Computed values

## a free-standing (001) film of 4 cation layers cut from tetragonal (P42/nmc) HfO2, indexed on a 3.6 × 3.6 × 5.2 Å cell, with 2 × (O replaced by 2 F) on each face per 25 Å² cell
r2SCAN+rVV10 results
remark: not checked against measurements; the film left that phase as it relaxed, and what it became depends on the search
relative change in interlayer spacing from the bulk value for cation layers 1 and 2 (layer 1 at the surface, mean of the two faces): 5.0 %
relative change in interlayer spacing from the bulk value for cation layers 2 and 3 (layer 1 at the surface, mean of the two faces): -7.3 %